First-principles data

reaction Ru(Me-amd)2* → Ru(Me-amd)* + Me-amd* on Ru(10-15), Me-amd: N,N'-dimethylacetamidinate by rev-vdW-DF2 (remark: the barrier may be too low, as DFT didn't follow the whole path; the barrier may be far too high, as the path may not begin at the reactant's lowest pose) -> Ru–N distance in the transition state, breaking bond 2.65 angstrom, ν_imag of the transition state (magnitude, slab frozen) 45 cm⁻¹, net adsorbate charge at the transition state from Bader analysis -0.53 e, zero-point energy correction to the forward activation energy -0.01 eV